Computed values

Task: estimate the r²SCAN+U result for Cr3MgO9 [Cc, No. 9].
Answer: shear modulus 20.3 GPa, Young's modulus 47.4 GPa, Poisson's coefficient ν 0.17, D_calc 2.71 g/cc, bulk modulus (K) 22.9 GPa and universal elastic anisotropy (AU) 0.40

Q: What does r²SCAN give for Cu2Pd3Zn [P4/mmm, No. 123]?
A: The shear modulus is 59.0 GPa, the Young's modulus is 159 GPa, the Poisson's coefficient ν is 0.34, the D_calc is 10.6 g/cc, the bulk modulus (K) is 170 GPa and the universal elastic anisotropy (AU) is 2.4.

Task: estimate the r²SCAN result for GaIr4TiZn2 [P4/mmm, No. 123].
Answer: shear modulus 112 GPa, Young's modulus 291 GPa, Poisson's coefficient ν 0.30, D_calc 15.3 g/cc, bulk modulus (K) 247 GPa and universal elastic anisotropy (AU) 0.18

Q: What does r²SCAN give for NiSrZn2 [R-3m, No. 166]?
A: The shear modulus is 24.2 GPa, the Young's modulus is 63.9 GPa, the Poisson's coefficient ν is 0.32, the D_calc is 5.55 g/cc, the bulk modulus (K) is 57.2 GPa and the universal elastic anisotropy (AU) is 2.9.